Formula & Space group & Case & Theory & Remark & Result \\
\hline
L12 Ni$_3$Mn & - & zinc-on-manganese substitution (ZnMn), 1-in-8 replacement & r²SCAN & - & DOS within ~0.4 eV of E$_F$ 0.688 states/eV per atom; spin polarization near E$_F$ -29.30 %; total spin magnetic moment of the cell 39.56 μB; highest spin magnetic moment among all atomic sites 3.624 μB \\
Nb$_3$Hf$_3$B$_4$ & Amm2 & - & HSE & - & DOS within ~0.4 eV of E$_F$ 0.483 states/eV per atom; formation energy referenced to the P4/mbm phases of Nb$_3$B$_2$ and Hf$_3$B$_2$ 2.252 meV/atom \\
Ir$_5$TiMg$_2$B$_2$ & P4/mbm & copper-on-iridium substitution (CuIr) (4-fold site), 1-in-20 replacement & GGA-PBEsol & - & DOS within ~0.4 eV of E$_F$ 0.239 states/eV per atom \\
B2 cobalt aluminide & - & titanium-on-cobalt substitution (TiCo), 1-in-16 replacement & r2SCAN+rVV10 & doubtful & DOS within ~0.4 eV of E$_F$ 0.391 states/eV per atom; spin polarization near E$_F$ 45.01 %; total spin magnetic moment of the cell 4.503 μB; highest spin magnetic moment among all atomic sites 0.784 μB \\
lead palladium oxide & Imma & nickel-on-palladium substitution (NiPd), 1-in-8 replacement & HSE & - & DOS within ~0.4 eV of E$_F$ 0.003 states/eV per atom \\
Sn$_2$AuSb & R3m & neutral vacant tin site (VSn) (site 1 of 2), calculated in a cell of 28 atoms & r²SCAN & - & DOS within ~0.4 eV of E$_F$ 0.455 states/eV per atom \\
Sc6RuTe2 & P31m & Se substituting for Te, 1 in 6 & r2SCAN+SOC & - & DOS within ~0.4 eV of E$_F$ 0.865 states/eV per atom \\
GaTa$_2$C MAX phase & P6$_3$/mmc & lead-on-gallium substitution (PbGa), 1-in-8 replacement & N12 & - & DOS within ~0.4 eV of E$_F$ 0.370 states/eV per atom \\
CoRuTaTi & Pmmm & - & r²SCAN & - & DOS within ~0.4 eV of E$_F$ 0.487 states/eV per atom; spin polarization near E$_F$ 46.61 %; highest spin magnetic moment among all atomic sites 1.627 μB \\
Pt$_3$SrP & C2/m & potassium-on-strontium substitution (KSr), 1-in-6 replacement & MS-B86bl & doubtful: the cells may differ in a second way, such as a distortion that only some of them made, so their differences needn't come from the stated change & DOS within ~0.4 eV of E$_F$ 0.350 states/eV per atom \\
Nb$_3$Zr$_3$C$_2$N$_4$ & P4mm & neutral vacant niobium site (VNb) (site 2 of 3), calculated in a cell of 48 atoms & HSE & - & DOS within ~0.4 eV of E$_F$ 0.243 states/eV per atom \\
IrLaSiN & P4/nmm & antimony-on-silicon substitution (SbSi), 1-in-8 replacement & AM05 & - & DOS within ~0.4 eV of E$_F$ 0.318 states/eV per atom \\
AlAu$_5$Mg & P4/mmm & - & r²SCAN & - & DOS within ~0.4 eV of E$_F$ 0.268 states/eV per atom \\
Y4As3Te & Pmmm & Se substituting for Te, 1 in 4 & HSE & - & DOS within ~0.4 eV of E$_F$ 0.208 states/eV per atom \\
CuIrMg$_4$ & P4/mmm & - & HSE & - & DOS within ~0.4 eV of E$_F$ 0.235 states/eV per atom \\
hexagonal yttrium disilicide & - & - & MS-B86bl & - & DOS within ~0.4 eV of E$_F$ 0.525 states/eV per atom \\
A15 Mo3Al & Pm-3n & As substituting for Mo, 1 in 24 & HISS & - & DOS within ~0.4 eV of E$_F$ 0.352 states/eV per atom \\
Ni$_3$CoHf$_2$Si$_4$ & P$\bar{4}$m2 & neutral vacant hafnium site (VHf), calculated in a cell of 40 atoms & r²SCAN & - & DOS within ~0.4 eV of E$_F$ 0.505 states/eV per atom; spin polarization near E$_F$ 3.89 %; total spin magnetic moment of the cell 4.426 μB; highest spin magnetic moment among all atomic sites 0.918 μB \\
IrLa$_2$Ge$_3$ & P6/mmm & hafnium-on-lanthanum substitution (HfLa) (next to 12 Ge), 1-in-8 replacement & GGA-PBEsol & - & DOS within ~0.4 eV of E$_F$ 0.406 states/eV per atom \\
Y8Te & P-62m & neutral Te interstitial, 27-atom cell & r²SCAN & - & DOS within ~0.4 eV of E$_F$ 1.076 states/eV per atom \\
GaIr$_2$ & P2/m & rhodium-on-iridium substitution (RhIr) (next to 6 Ga and 7 Ir), 1-in-16 replacement & r²SCAN & - & DOS within ~0.4 eV of E$_F$ 0.524 states/eV per atom \\
Pt$_7$Mg & Fm$\bar{3}$m & silver-on-platinum substitution (AgPt) (next to 12 Pt), 1-in-28 replacement & LDA & - & DOS within ~0.4 eV of E$_F$ 1.015 states/eV per atom \\
AlCr$_3$FeMgO$_8$ & R3m & nitrogen-on-oxygen substitution (NO) (next to 3 Cr and 1 Fe), 1-in-16 replacement & GGA-PBEsol & not the ground state & DOS within ~0.4 eV of E$_F$ 0.348 states/eV per atom; spin polarization near E$_F$ -20.71 %; total spin magnetic moment of the cell 25.52 μB; highest spin magnetic moment among all atomic sites 3.388 μB \\
TiHf$_2$SiGe & Cm & - & rev-vdW-DF2 & - & DOS within ~0.4 eV of E$_F$ 0.673 states/eV per atom \\
Al$_5$Ga$_2$Ca$_2$ & P4/mmm & neutral gallium on the aluminum site (GaAl) (10-fold site), calculated in a cell of 36 atoms & GGA-PBEsol & - & DOS within ~0.4 eV of E$_F$ 0.332 states/eV per atom \\
Cu$_6$AuMn & P$\bar{6}$m2 & neutral manganese on the copper site (MnCu) (site 1 of 2), calculated in a cell of 24 atoms & HISS & not the ground state & DOS within ~0.4 eV of E$_F$ 0.237 states/eV per atom; spin polarization near E$_F$ 0.36 %; total spin magnetic moment of the cell 18.71 μB; highest spin magnetic moment among all atomic sites 4.510 μB \\
TaPt2SSe5 & P3m1 & neutral Ta interstitial, 36-atom cell & HSE06+D3(BJ) & - & DOS within ~0.4 eV of E$_F$ 0.273 states/eV per atom \\
Ge$_7$Si$_4$C$_3$ & R3m & neutral vacant germanium site (VGe) (site 2 of 7), calculated in a cell of 42 atoms & r²SCAN & - & DOS within ~0.4 eV of E$_F$ 0.121 states/eV per atom \\
Zr$_3$HfSTe$_7$ & P3m1 & neutral zirconium on the tellurium site (ZrTe) (site 4 of 7), calculated in a cell of 48 atoms & optB88-vdW & - & DOS within ~0.4 eV of E$_F$ 0.441 states/eV per atom \\
Ga$_3$Ir$_4$ScLa$_2$ & C222 & - & HSEsol & - & DOS within ~0.4 eV of E$_F$ 0.420 states/eV per atom \\
hP12-tungsten diboride & P6$_3$/mmc & manganese-on-tungsten substitution (MnW), 1-in-16 replacement & GGA-PBEsol & - & DOS within ~0.4 eV of E$_F$ 0.279 states/eV per atom \\
Zr$_7$CN$_6$ & C2/m & neutral vacant zirconium site (VZr) (site 3 of 4), calculated in a cell of 42 atoms & GAM & - & DOS within ~0.4 eV of E$_F$ 0.289 states/eV per atom \\